Calculated properties

With rev-vdW-DF2, we obtain for SSe3SnZr (space group #156) (biaxial ε_∥ = +2.4%, (0001) plane) a directionally averaged hole effective mass (harmonic mean) of 0.559 m0, a strain-induced change in total energy of 11.05 meV atom⁻¹ and an avg. in-plane stress (+ = tension) of 2.860 GPa. With SCAN, we obtain for Al2MgO6Zr (space group #123) (remark: doubtful) a directionally averaged hole effective mass (harmonic mean) of 1.637 m0. With WC, we obtain for Pb8S6SeTe (space group #166) (remark: doubtful) a directionally averaged hole effective mass (harmonic mean) of 0.117 m0. With DFT (PBE), we obtain for Li2MnV3O8 (space group R3m) (at 8 GPa) (remark: doubtful: the gap is so narrow that the bands may be inverted) a directionally averaged hole effective mass (harmonic mean) of 1.966 m0. With r²SCAN+D4, we obtain for BiKO2 (space group #99) (remark: doubtful) a directionally averaged hole effective mass (harmonic mean) of 1.428 m0. Calculations on BP (space group #216) (in the BAs lattice) with r²SCAN+rVV10 yield a directionally averaged hole effective mass (harmonic mean) of 0.262 m0. With DFT (PBEsol), we obtain for Ga3AlIn2N6 (space group P31m) a directionally averaged hole effective mass (harmonic mean) of 0.381 m0, a Hill-averaged shear modulus G_H of 85.35 GPa, a VRH-averaged elastic modulus E of 219.2 GPa, a stiffness matrix element C11 of 290.2 GPa and a stiffness matrix element C12 of 117.5 GPa. With DFT (PBE), we obtain for BGaN3Sc (space group #156) a directionally averaged hole effective mass (harmonic mean) of 0.686 m0. Calculations on Al2InN3 (space group #9) with LAK yield a directionally averaged hole effective mass (harmonic mean) of 0.887 m0. With DFT (PBE), we obtain for CdMg2O4Zn (space group #166) (remark: doubtful) a directionally averaged hole effective mass (harmonic mean) of 1.107 m0. Calculations on 14H-CSi ([1-100] axis strained by +1.6%, remaining dimensions unchanged) with GFN1-xTB (tight binding) yield a directionally averaged hole effective mass (harmonic mean) of 0.886 m0. Experimentally, unstrained CSi (4H, P63mc) has a hole mass of 1 m_e (density-of-states). Calculations on N8Si3Zr3 (space group #174) with DFT (r2SCAN) (remark: doubtful) yield a directionally averaged hole effective mass (harmonic mean) of 3.248 m0. Calculations on Mn2HfTiO6 (space group R3) with PBE+U (remark: doubtful) yield a directionally averaged hole effective mass (harmonic mean) of 2.821 m0. Calculations on C2K2O6Sr (space group #166) with DFT (r2SCAN) (remark: doubtful) yield a directionally averaged hole effective mass (harmonic mean) of 2.548 m0. With DFT (PBE), we obtain for GaO3Sc (space group #148) a directionally averaged hole effective mass (harmonic mean) of 1.562 m0. With AM05, we obtain for AlO4ScZn (space group #160) (biaxial ε_∥ = -3%, (0001) plane) (remark: doubtful) a directionally averaged hole effective mass (harmonic mean) of 1.821 m0.